DFT results

Crystal; Space group; Method; Result
Ca2CoRh2Ir2B4; Fmmm; DFT (r2SCAN); "magnitude of CQ(Ir) 627 MHz; highest ν_NQR(Ir) 322 MHz"
LaAuBi2; P4/nmm; r2SCAN+rVV10; "magnitude of CQ(Au) 49.4 MHz; highest ν_NQR(Au) 24.7 MHz"
MgAu2Zn4; P4_2/mnm; DFT (r2SCAN); "magnitude of CQ(Au) 354 MHz; highest ν_NQR(Au) 177 MHz"
Mg4CuAu2; R-3m; DFT (r2SCAN); "magnitude of CQ(Au) 19.8 MHz; highest ν_NQR(Au) 9.92 MHz"
La4NiSb; P2_1/m; DFT (r2SCAN); "magnitude of CQ(Sb) 110 MHz; highest ν_NQR(Sb) 32.7 MHz"
Na2Bi5AuO11; P4/mbm; DFT (r2SCAN); "magnitude of CQ(Au) 412 MHz; highest ν_NQR(Au) 206 MHz"
TiAu3Zn5; P6_3/mcm; DFT (r2SCAN); "magnitude of CQ(Au) 281 MHz; highest ν_NQR(Au) 147 MHz"
CuHgF4; I4/mcm; r2SCAN+U; "magnitude of CQ(Hg) 35.9 MHz; highest ν_NQR(Hg) 18.0 MHz"